| Crystal | Space group | Case | Method | Result |
|---|---|---|---|---|
| Si$_6$C$_5$Ge | Pmm2, no. 25 | - | PET-OMAD-S (machine-learned potential) | average volume per atom 11.6 Å3/atom |
| GeS | Cmcm | on the lattice of GeSe | rev-vdW-DF2 | average nearest-neighbor distance ⟨d$_{NN}$⟩ 2.363 Å; avg. NN distance at the S site (5 neighbors) 2.755 Å |
| delafossite AlCuO$_2$ | R-3m, no. 166 | - | PBE0 | theoretical E$_g$ 4.44 eV |
| LiZr | P4/nmm, no. 129 | - | PBE | density of electronic states g(E) within roughly 0.2 eV on either side of the Fermi level 0.718 states/eV per atom; Fermi-surface average of v$_F$ 2.583 10⁵ m/s |